Calculated properties

UPdS2 (#14)
functional: r²SCAN
remark: without LO-TO splitting
top optical phonon: 313 cm⁻¹

SnB2O5 (P21/c)
functional: MPB, on r2SCAN with the gap of HSE06
shortest wavelength at which a waveguide's dispersion is anomalous: 624 nm